Computed values

Fm-3m MgO(100) on P21/c As2Se3(010)
functional: r2SCAN+rVV10
ideal work of separation (W_sep): 0.382 J/m^2
minimum distance across the interface d_min: 2.89 Å
potential step due to the interface dipole: -0.153 eV

β-(AlₓGa₁₋ₓ)₂O₃ (x = 0.125)/β-Al₁.₂₅In₀.₂₅Ga₀.₅O₃ heterojunction, pseudomorphic on β-Ga₂O₃(010)
functional: a dielectric-dependent hybrid+SOC
remark: this method failed a lab check: barrier for holes
ΔE_v (β-Al₀.₂₅Ga₁.₇₅O₃ relative to β-Al₁.₂₅In₀.₂₅Ga₀.₅O₃): 0.177 eV

TiRu (110) deposited on LiO (112̄0)
functional: r2SCAN+rVV10 with HSE06 band edges
remark: this method failed a lab check: a barrier's change between two metals on one substrate
n-type Schottky barrier: 1.32 eV
p-type Schottky barrier: 3.04 eV

AlSc₃O (Pm3̄m)
functional: DFT (r2SCAN)
V/N: 17 Å³/atom

Ti₃MnN₄ (R3̄m)
functional: DFT (r2SCAN)
maximum magnetic moment on an individual atom: 3.89 Bohr magnetons
spontaneous magnetization: 0.00 T
magnitude of the spin polarization at the Fermi level: 0.00 %
min(E_non-FM) − E_FM: -32 meV per magnetic atom

CuCl (110)/Bi₂SiO₅ (100) interface, coincidence cell 2
functional: r2SCAN+rVV10
minimum distance across the interface d_min: 1.94 Å
potential step due to the interface dipole: 0.260 eV

Fd-3m La2Hf2O7(110) on F-43m AlP(110)
functional: r2SCAN+rVV10
ideal work of separation (W_sep): 1.18 J/m^2
minimum distance across the interface d_min: 1.78 Å
potential step due to the interface dipole: -1.77 eV

amorphous HfO₂–BaY interface
functional: DFT (r2SCAN)
remark: a learned potential made the glass
work function Φ of the detached electrode: 2.50 eV

CaMg₂N₂ (0001)/cubic HfO₂ (111) interface
functional: r2SCAN+rVV10
ideal work of separation (W_sep): 1.71 J/m^2
minimum distance across the interface d_min: 1.97 Å
potential step due to the interface dipole: -0.976 eV

amorphous ZrO₂–Pt₃Nb interface
functional: DFT (r2SCAN)
remark: a learned potential made the glass; this method failed a lab check: effective work function on HfO₂
WF_eff: 4.64 eV

Ni₃B (001)/AlGaN₂ (010) [wurtzite (10-10)] interface
functional: r2SCAN+rVV10
remark: this method failed a lab check: work of separation
ideal work of separation (W_sep): 3.53 J/m^2

MoP (101̄0) deposited on NaF (100)
functional: r2SCAN+rVV10 with HSE06 band edges
remark: this method failed a lab check: a barrier's change between two metals on one substrate
n-type Schottky barrier: 5.73 eV
p-type Schottky barrier: 3.11 eV

SrHfO₃ (001)/Ge₃N₄ (101̄0) interface
functional: r2SCAN+rVV10
ideal work of separation (W_sep): 1.94 J/m^2
minimum distance across the interface d_min: 1.71 Å
potential step due to the interface dipole: 0.245 eV

BP (110)/AlInP₂ (112) [zincblende (110)] heterointerface
functional: r2SCAN+rVV10 with HSE06 band edges
ΔE_v (BP relative to AlInP₂): 0.423 eV
ΔE_c (BP relative to AlInP₂): 0.187 eV

InSe (0001) (P6₃/mmc)/Pb₃O₄ (110) heterointerface
functional: r2SCAN+rVV10 with HSE06 band edges
ΔE_v (InSe relative to Pb₃O₄): -0.0307 eV
ΔE_c (InSe relative to Pb₃O₄): -0.651 eV

monolayer MoSe₂ stacked on monolayer MoₓW₁₋ₓS₂ (x = 0.25)
functional: r2SCAN+rVV10 with HSE06 band edges
ΔE_c (MoSe₂ relative to Mo₀.₂₅W₀.₇₅S₂): 0.0855 eV